Computed values

1. (1 1 0) monoclinic Al1 Au3 Pd1 surface [C2/m], 11.4 Å slab: HISS (remark: doubtful: it includes the strain energy of another functional's geometry) surface energy per unit area 1.23 J/m²
2. (1 0 1) tetragonal Ga1 K1 Po2 surface [I4/mcm], 11.0 Å slab: HISS (remark: doubtful: it includes the strain energy of another functional's geometry) surface energy per unit area 0.25 J/m²
3. AgAlO2 [I-42d], (110) surface, 10.5 Å film: MACE-MPA-0 (machine-learned potential) surface energy per unit area 1.18 J/m²
4. (0 0 1) orthorhombic Ru2 Ta3 W1 surface [Imma], 13.4 Å slab: DFT-HSE06 (remark: doubtful: it includes the strain energy of another functional's geometry) surface energy per unit area 3.13 J/m²
5. (0 1 0) monoclinic Ga2 La3 Rh4 surface [C2/m], 8.4 Å slab: PET-OMat-S (machine-learned potential) surface energy per unit area 1.01 J/m²
6. (1 1 0) tetragonal Nb1 Sb1 Ti2 surface [P4/mmm], 9.7 Å slab: r²SCAN+SOC surface energy per unit area 1.43 J/m²
7. BaYBi [I4/mmm], (100) surface, 4.9 Å film: DFT-PBEsol surface energy per unit area 0.69 J/m²
8. (1 0 0) tetragonal Pd2 Y3 surface [P4/mbm], 7.7 Å slab: MEAM (force field) surface energy per unit area 2.49 J/m²